| Compound | Space group | System | Method | Remark | Result |
|---|---|---|---|---|---|
| α-GeS | - | two-dimensional crystal, 4-layer stack | DFT-LDA | doubtful | mean electron effective mass 1.91 electron masses |
| O3-NaCoO$_2$ | - | - | DFT-LDA | doubtful: it includes the strain energy of another functional's geometry | formation energy -1.64 eV per atom |
| ZnSiN2 | R3m | B substituting for Si, 25% B | GGA-PBE | - | lattice constant a 3.013 Å; lattice constant c 15.57 Å; mean distance from the doped site to its nearest neighbour 1.442 Å; change in volume per atom -5.467 % |
| wurtzite AlP (10-10) | P6$_3$mc, #186 | 16.7 Å thick film | r2SCAN meta-GGA | - | ionization potential 5.96 eV |
| Ag (11-20) | R-3m, #166 | 7.2 Å thick film | WC | - | density of states within about 0.2 eV of the Fermi level 0.245 states/eV per atom |
| RhIr$_3$O$_8$ | Cmmm, #65 | indium incorporated on the iridium sublattice (In$_{Ir}$) (site 2 of 2), 1/6 substitution | GGA-PBE | doubtful: it includes the strain energy of another functional's geometry | substitution energy -0.71 eV |
| NbMo$_3$S$_8$ | Pmm2, #25 | neutral sulfur vacancy (V$_{S}$) (site 3 of 4), 24-atom simulation cell | GFN1-xTB (tight binding) | - | density of states within about 0.4 eV of the Fermi level 0.241 states/eV per atom |
| Li$_2$NaHg | Fm-3m, #225 | - | GGA-PBEsol | - | density of states within about 0.4 eV of the Fermi level 0.451 states/eV per atom |